Task: estimate the r2SCAN with HSE06 band edges result for a sulfur antisite on the cadmium site (SCd) in ZnCdS₂ (Pmc2₁, #26) (in the growth that favours it most) (remark: further charges may be stable).
Answer: formation energy with Fermi level at valence band top (charge +2) 1.14 eV, formation energy with Fermi level at valence band top (charge +1) 1.17 eV, formation energy with Fermi level at valence band top (charge 0) 1.91 eV, formation energy with Fermi level at valence band top (charge -1) 3.75 eV and formation energy with Fermi level at valence band top (charge -2) 5.56 eV

Task: estimate the r2SCAN with HSE06 band edges result for As on S's site in Ag7PS6 (P213) (site 4a at 0.23 0.23 0.23, in the growth that favours it most).
Answer: formation energy with Fermi level at valence band top (charge -1) 2.03 eV

Q: What does r²SCAN give for interstitial titanium (Tiᵢ) diffusion in germania (P3₁21, #152) (α-quartz, 4+ charge state)?
A: The migration barrier (along [0 0 1]) is 1.16 eV and the upper bound on the migration barrier (in all three dimensions) is 1.47 eV.

Q: What does r2SCAN+U give for the (201̄) face of FeCaO₂Cl (C2/m, #12) (OCl-terminated, with Fe beneath, from the bulk band edges)?
A: The electron affinity is 3.62 eV.